r2SCAN+rVV10//rev-vdW-DF2 gives the reaction Ru(cymene)(chd)* → Ru(cyclo[CH2CHCHCHCHCH])(cymene)* + H* on Ru(0001) precovered with 3.8 NH per nm² (1.59 nm² cell, chd: 1,3-cyclohexadiene, cymene: p-cymene) (remark: the same calculation in rev-vdW-DF2 missed its lab check on clean surfaces' barriers; it binds differently on the clean surface) a change in apparent activation energy relative to the clean surface, both measured from the gas phase of 0.87 eV.
r2SCAN on r2SCAN+rVV10 geometries gives one HCl molecule in fluorosilicate glass (SiOF) with 7 atomic percent fluorine (model composition Si36F8O68) (bottleneck geometry for a single cell: centre to nearest atom of the empty glass 2.53 Å, shortest guest–glass separation H···F 1.75 Å) (remark: not checked against measurements; the glass is a bond-switching model) an Ea for permeation (highest transition state on the easiest route through the glass vs. the free gas) of 0.50 eV and a percolation barrier for diffusion through the glass, measured from the deepest site of 0.67 eV.